Cd0.625Mg0.375S0.75Te0.25/InAs0.5P0.5 heterojunction, pseudomorphic on InP(110); HSE06 + SOC (remark: this method failed a lab check: barrier for electrons); conduction band step from Cd0.625Mg0.375S0.75Te0.25 to InAs0.5P0.5 -0.296 eV
vertical PbBi2Te4/SnS2 heterostructure of monolayers; r2SCAN+rVV10; binding energy Eb 13.21 meV/Å^2; d_interlayer 3.385 Å; dipole-induced potential step at the interface -0.168 eV
TaC(100) on tetragonal PbTiO3(100); r2SCAN+rVV10 with HSE06 band edges (remark: this method failed a lab check: a barrier's change between two metals on one substrate); n-type Schottky barrier 0.28 eV; p-type Schottky barrier 2.57 eV
vertical Mo0.25W0.75Te2/MoSe2 heterostructure of monolayers; r2SCAN+rVV10; binding energy Eb 17.43 meV/Å^2; d_interlayer 3.693 Å; dipole-induced potential step at the interface -0.092 eV